First-principles data

Q: What does PBEsol on rescaled r2SCAN geometries give for phosphorus in an interstitial position (P_i) in AlMo3 in Pm-3n (P_PH3 = P_H2 = 1 bar, solid solution only, compounds not considered) (remark: not checked against measurements)?
A: The base-10 logarithm of the solid solubility of phosphorus at 100 °C in atoms per matrix atom is -53.9, the base-10 logarithm of the solid solubility of phosphorus at 400 °C in atoms per matrix atom is -29.4 and the base-10 logarithm of the solid solubility of phosphorus at 800 °C in atoms per matrix atom is -17.9.